Computed values

chlorine incorporated in place of oxygen in a low-density amorphous InGaZnO₄ network (mass density 4.75 g/cm³), O site, defect-free cell: d(O–Ga) = 1.88 Å, d(O–Zn) = 2.01 Å, d(O–In) = 2.26, 2.45 Å by HSE06 (relaxed in HSE06) (remark: a learned potential made the glass; not checked against measurements; one site in one model) → reaction energy of filling the O vacancy (negative if favourable) (from ½Cl2, charge 0 when empty and +1 when filled, Fermi level at the conduction band minimum) -1.96 eV, reaction energy of filling the O vacancy (negative if favourable) (from ½Cl2, charge +2 when empty and +1 when filled, Fermi level at the conduction band minimum) -2.14 eV